DFT results

MgFeO<sub>2</sub> in C2/c by r2SCAN+U => magnetic moment 0.0 μB/atom
Mo<sub>2</sub>RuB<sub>2</sub> in Pnnm by r2SCAN meta-GGA => magnetic moment 0.0 μB/atom
Ti7F27 in C2 by r2SCANh => magnetic moment 0.0 μB/atom
NaAgBr<sub>3</sub> in P2<sub>1</sub>/c by r2SCAN meta-GGA => magnetic moment 0.0 μB/atom
Ni<sub>7</sub>O<sub>8</sub> in Fm-3m by r2SCAN+U+rVV10 => magnetic moment 0.0 μB/atom
AcTeI in P4/nmm by r2SCAN+rVV10 => magnetic moment 0.0 μB/atom
BaPd5 in P6/mmm by DFT (PBE) => magnetic moment 0.0 μB/atom
La2Bi2Ti3O12 in Imm2 by r2SCAN meta-GGA => magnetic moment 0.0 μB/atom
RbAlF<sub>4</sub> in I4/mcm by r2SCAN+rVV10 => magnetic moment 0.0 μB/atom
LaMgAg<sub>2</sub> in R-3m by r2SCAN meta-GGA => magnetic moment 0.0 μB/atom
SrRh6As4 in P-6m2 by r2SCAN meta-GGA => magnetic moment 0.0 μB/atom
WB<sub>2</sub>PS<sub>3</sub> in P-3m1 by r2SCAN+rVV10 => magnetic moment 0.0 μB/atom
LaUO<sub>4</sub> in I4<sub>1</sub>/amd by r2SCAN meta-GGA => magnetic moment 0.2 μB/atom
SeOBr2 in P212121 by r2SCAN+D4 => magnetic moment 0.0 μB/atom
Y(BH<sub>4</sub>)Br<sub>2</sub> in C2/c by r2SCAN+rVV10 => magnetic moment 0.0 μB/atom
ZrV<sub>2</sub>S<sub>4</sub> in C2/m by r2SCAN+D4 => magnetic moment 0.0 μB/atom
Li<sub>9</sub>Ti<sub>10</sub>Ni<sub>10</sub>Al<sub>11</sub> in P-4m2 by r2SCAN meta-GGA => magnetic moment 0.0 μB/atom
K<sub>3</sub>Mn<sub>10</sub>Ge<sub>2</sub>As<sub>5</sub> in P4mm by r2SCAN meta-GGA => magnetic moment 0.0 μB/atom
NaLi2BeAlS4 in Pc by r2SCANh => magnetic moment 0.0 μB/atom
Be4Si2O7Cl2 in Cmc21 by HSE06 hybrid DFT => magnetic moment 0.0 μB/atom
TlBiO2I in P4/mmm by r2SCAN+rVV10 => magnetic moment 0.0 μB/atom
rhombohedral LaOF by r2SCAN+rVV10 => magnetic moment 0.0 μB/atom
graphite monofluoride (CF) by r2SCAN+rVV10 => magnetic moment 0.0 μB/atom
KBe2(BO3)F2 in P321 by r2SCAN meta-GGA => magnetic moment 0.0 μB/atom